Simulation summary

When a freestanding (110)-oriented HfO2 thin film 8 cation layers thick, cut from the ferroelectric orthorhombic Pca2_1 phase (polar axis along c, under +3% biaxial strain, clean surfaces) is calculated with r2SCAN+rVV10 (remark: not checked against measurements), the effective coordination number (ECoN) of cation layer 1, counted from the surface (average of the two surfaces) is 5.1, the effective coordination number (ECoN) of cation layer 2, counted from the surface (average of the two surfaces) is 6.4, the effective coordination number (ECoN) of cation layer 3, counted from the surface (average of the two surfaces) is 6.7 and the effective coordination number (ECoN) of cation layer 4, counted from the surface (average of the two surfaces) is 6.6.